Formula  System  Theory  Remark  Result
N$_2$* → 2 N* on F-precovered Ru(0001) (11.8 F/nm²)  1.02 nm² cell  harmonic transition-state theory on rev-vdW-DF2  this method missed its lab check on clean surfaces' barriers  log10 of the forward rate constant in s⁻¹ at 200 °C -24.2; log10 of the forward rate constant in s⁻¹ at 300 °C -17.9; log10 of the forward rate constant in s⁻¹ at 400 °C -13.5; log10 of the reverse rate coefficient in s⁻¹ per surface site at 300 °C, for unit coverages of the reacting species -16.7; log10(s$_r$) at 300 °C, with s$_r$ the reactive sticking coefficient without blocking by the layer -30.3
cyclo[CH$_2$CH$_2$CH$_2$CH$_2$CH$_2$]* → cyclo[CH$_2$CH$_2$CH$_2$CH$_2$CH]* + H* on Rh(211)  -  harmonic transition-state theory on optB88-vdW//rev-vdW-DF2  the same calculation in rev-vdW-DF2 missed its lab check on barriers  log10 of the forward rate constant in s⁻¹ at 200 °C 8.4; log10 of the forward rate constant in s⁻¹ at 300 °C 9.1; log10 of the forward rate constant in s⁻¹ at 400 °C 9.5; log10 of the reverse rate coefficient in s⁻¹ per surface site at 300 °C, for unit coverages of the reacting species 6.2; log10 of the reactive sticking coefficient at 300 °C -0.5